Simulation summary

near-interface V_As plus S for Al₂O₃ on As-terminated In₀.₅Ga₀.₅As(001), 1.1 Å into the In0.5Ga0.5As from interface 1, the upper As-terminated (001) face of In0.5Ga0.5As against Al2O3 | HISS (remark: one site in one model; one charge is only metastable; includes a wider rearrangement of the stack; its depth differs with its charge; the same calculation in HSE06 missed its lab check) | transition level above valence band of In0.5Ga0.5As (+1/-1) 1.28 eV
V_As–F complex near the pseudomorphic In₀.₅Ga₀.₅As/InP(001) interface, 0.8 Å into the In0.5Ga0.5As from interface 1 | TASK (remark: one site in one model; its depth differs with its charge; the same calculation in HSE06 missed its lab check) | transition level above valence band of In0.5Ga0.5As (+2/0) 0.12 eV